DFT-r2SCAN run on RbCrMo2O8 (P-3m1) finished: calculated density = 3.68 g/cm3, E_compound − E_competing phases = -23 meV per atom, atomisation energy per atom = 5.44 eV per atom
DFT-r2SCAN run on VNa2KO4 (I-42m, #121) finished: calculated density = 2.78 g/cm3, atomisation energy per atom = 4.74 eV per atom
DFT-r2SCAN run on HgTlLiTe2 (I-4m2, #119) finished: calculated density = 7.30 g/cm3, E_compound − E_competing phases = 22 meV per atom, atomisation energy per atom = 2.26 eV per atom
r2SCAN+rVV10 run on MnLi2OSe (P4/mmm, #123) finished: calculated density = 4.05 g/cm3, E_compound − E_competing phases = 51 meV per atom, atomisation energy per atom = 4.02 eV per atom
r2SCAN+U run on WHfNiO6 (P42nm, #102) finished: calculated density = 8.34 g/cm3, E_compound − E_competing phases = 56 meV per atom
DFT-r2SCAN run on B2O3 (C2) finished: calculated density = 0.34 g/cm3, E_compound − E_competing phases = 38 meV per atom, atomisation energy per atom = 6.69 eV per atom; vs experiment: B2O3 (amorphous): density = 1.84 g/cm³ (293 K); B2O3 (phase not stated): cohesive energy = 3145.7 kJ/mol (298 K, standard enthalpy of atomisation)
DFT-r2SCAN run on AgKO2 (Pmmm, #47) finished: calculated density = 4.74 g/cm3, E_compound − E_competing phases = -46 meV per atom, atomisation energy per atom = 3.13 eV per atom
DFT-r2SCAN run on barium titanium selenide (BaTiSe3) (Cmc21, #36) finished: calculated density = 5.31 g/cm3, E_compound − E_competing phases = 12 meV per atom, atomisation energy per atom = 4.62 eV per atom, density of states at the Fermi level = 0.04 per eV per atom